{"compound": "clean anatase TiO2(101) surface", "system": "O atom (bonded to Mo) of intact adsorbed MoO2Cl2, adsorbed at a surface density of 0.86 × 10¹⁴ per cm²", "method": "PBEsol ΔSCF on r2SCAN+rVV10 geometries", "remark": "its lab check passed, but had no case like this; partly dissociated, with a bond stretched by over 18%", "core-level O 1s binding energy (from the vacuum level of the adsorbate-free surface, calibrated to one measured line) [eV]": 536.68, "core-level O 1s binding-energy shift (relative to the substrate's own line) [eV]": 1.01}